First-principles data

| crystal | space group | case | method | result | expt. |
|---|---|---|---|---|---|
| orthorhombic MoScI2Cl4 | Pmma | - | r2SCAN+U | mass density 3.29 g/cm3 | - |
| double perovskite MnNiPr2O6 | - | - | r2SCAN+U | mass density 7.06 g/cm3 | - |
| tetragonal CrTa4B3 | I4/mcm | - | r2SCAN | mass density 13.68 g/cm3; atomisation energy per atom 7.40 eV/atom; density of states at the Fermi energy 0.285 per eV per atom | - |
| orthorhombic CoSrN | Pbcm | - | r2SCAN | mass density 4.96 g/cm3; ΔE vs. competing phases -25 meV per atom; atomisation energy per atom 4.37 eV/atom | - |
| monoclinic AgAsS2 | P21 | - | PBE | mass density 4.41 g/cm3; ΔE vs. competing phases 44 meV per atom; atomisation energy per atom 2.99 eV/atom | AgAsS2 (smithite, C2/c): density 4.88 g/cm³ (directly measured on mineral) |
| YSb(BO3)2 | R-3 | - | PBE | mass density 4.40 g/cm3; ΔE vs. competing phases 70 meV per atom; atomisation energy per atom 6.23 eV/atom | - |
| monoclinic Ti3O4 | P21/m | - | PBE | mass density 5.24 g/cm3; ΔE vs. competing phases 22 meV per atom; atomisation energy per atom 6.82 eV/atom; density of states at the Fermi energy 0.18 per eV per atom | - |
| tetragonal NbBr3F2 | I-4 | - | r2SCAN+rVV10 | mass density 3.72 g/cm3; atomisation energy per atom 4.09 eV/atom | - |
| rhombohedral europium orthoniobate (EuNbO4) | R-3m | - | r2SCAN | mass density 7.36 g/cm3; ΔE vs. competing phases 148 meV per atom; atomisation energy per atom 6.34 eV/atom | - |
| triclinic Ir2PoI5 | P1 | without spin polarization | r2SCAN+rVV10 | mass density 7.74 g/cm3; atomisation energy per atom 3.27 eV/atom | - |
| tetragonal Pd4BaAs4 | I422 | - | r2SCAN | mass density 7.65 g/cm3; ΔE vs. competing phases 155 meV per atom; atomisation energy per atom 3.83 eV/atom; density of states at the Fermi energy 0.60 per eV per atom | - |
| NaPt3Pb2 | P63/mmc | - | r2SCAN+rVV10 | mass density 12.98 g/cm3; ΔE vs. competing phases 112 meV per atom; atomisation energy per atom 4.48 eV/atom; density of states at the Fermi energy 0.40 per eV per atom | - |
| TaFeGe | Pnma | - | r2SCAN | mass density 11.79 g/cm3; ΔE vs. competing phases -30 meV per atom; atomisation energy per atom 5.78 eV/atom; density of states at the Fermi energy 0.44 per eV per atom | - |
| orthorhombic AuCs2Cl4 | Cmmm | - | r2SCAN+rVV10 | mass density 4.35 g/cm3; ΔE vs. competing phases 40 meV per atom; atomisation energy per atom 3.09 eV/atom | - |
| tetragonal Be2BaN2 | I4/mcm | - | r2SCAN+rVV10 | mass density 4.57 g/cm3; ΔE vs. competing phases -108 meV per atom; atomisation energy per atom 5.11 eV/atom | - |
| cubic manganese selenide (MnSe) | P-43m | - | r2SCAN+rVV10 | mass density 4.40 g/cm3; ΔE vs. competing phases 65 meV per atom; atomisation energy per atom 3.95 eV/atom | MnSe (Fm-3m): density 5.45 g/cm³, cohesive energy 680 kJ/mol, or 3.52 eV per atom (heats of formation) |
| triclinic ordered PtI0.5Br3.5 | P1 | - | HSE06+D3 | mass density 6.82 g/cm3; ΔE vs. competing phases 143 meV per atom | - |
| monoclinic VLiNa2H6 | P21/c | - | r2SCAN | mass density 1.77 g/cm3; ΔE vs. competing phases 62 meV per atom; atomisation energy per atom 2.47 eV/atom | - |
| MnCrS2Cl | Pnma | - | r2SCAN+rVV10 | mass density 3.65 g/cm3; ΔE vs. competing phases 144 meV per atom; atomisation energy per atom 4.07 eV/atom | - |
| Lu5Hf2Bi5 | P4/mmm | - | r2SCAN | mass density 11.41 g/cm3; ΔE vs. competing phases 94 meV per atom; atomisation energy per atom 4.48 eV/atom; density of states at the Fermi energy 0.48 per eV per atom | - |
| rhombohedral Cu5Na2S5 | R3m | - | r2SCAN | mass density 4.18 g/cm3; ΔE vs. competing phases 32 meV per atom; atomisation energy per atom 3.58 eV/atom; density of states at the Fermi energy 0.56 per eV per atom | - |
| hexagonal Nb3NiS6 | P6322 | - | PBE | mass density 5.06 g/cm3; ΔE vs. competing phases -8 meV per atom; atomisation energy per atom 5.43 eV/atom; density of states at the Fermi energy 0.41 per eV per atom | density 5.15 g/cm³ (X-ray) |
| NiPdO3 | R-3 | - | r2SCAN+rVV10 | mass density 7.01 g/cm3; ΔE vs. competing phases -3 meV per atom; atomisation energy per atom 4.43 eV/atom | - |
| tetragonal ZnCoMnGe | I-4m2 | - | r2SCAN | mass density 8.04 g/cm3; atomisation energy per atom 3.34 eV/atom; density of states at the Fermi energy 0.274 per eV per atom | - |
| rhombohedral NpSrS2 | R-3m | - | r2SCAN | mass density 6.48 g/cm3; ΔE vs. competing phases 93 meV per atom; atomisation energy per atom 5.19 eV/atom; density of states at the Fermi energy 0.46 per eV per atom | - |
| monoclinic Na3La2B3O9 | C2 | - | r2SCAN | mass density 4.10 g/cm3; atomisation energy per atom 6.11 eV/atom | - |
| GaAl3O6 | R3 | - | r2SCAN | mass density 4.67 g/cm3; ΔE vs. competing phases 10 meV per atom; atomisation energy per atom 6.06 eV/atom | - |
| L12 scandium trialuminide | - | - | r2SCAN | mass density 3.06 g/cm3; atomisation energy per atom 4.18 eV/atom; density of states at the Fermi energy 0.30 per eV per atom | density 3.032 g/cm³ (X-ray density) |
| monoclinic VTiLi2O4 | P2/m | - | r2SCAN+U | mass density 4.04 g/cm3; ΔE vs. competing phases 42 meV per atom; density of states at the Fermi energy 0.13 per eV per atom | - |
| monoclinic Cr7Se8 | C2/m | - | PBE | mass density 5.86 g/cm3; ΔE vs. competing phases 62 meV per atom; atomisation energy per atom 3.73 eV/atom; density of states at the Fermi energy 0.51 per eV per atom | density 5.91 g/cm³ (monoclinic, X-ray density, X-ray diffraction) |
| orthorhombic MnNa2N2 | Ibam | - | r2SCAN | mass density 3.30 g/cm3; ΔE vs. competing phases -29 meV per atom; atomisation energy per atom 3.37 eV/atom | - |
| Sr2Mn2OSe2F2 | I4/mmm | - | r2SCAN | mass density 5.10 g/cm3; ΔE vs. competing phases -9 meV per atom; atomisation energy per atom 4.77 eV/atom | - |